Crystal	System	Theory	Remark	QTAIM charge of the reacting Si atom in the transition state [e]	QTAIM charge of the reacting F atom in the transition state [e]
(101) surface of α-cristobalite SiO$_2$ with a single-silanol density of 4.9 nm⁻²	etch step (*O)3SiCl + HF(g) + H2O(g) → (*O)2SiClF + *OH + H2O(g) (HF breaking the Si-O back bond, with H2O as the proton's relay), 1.63 nm² cell	r2SCAN+rVV10	charges from the smooth valence density	3.21	-0.86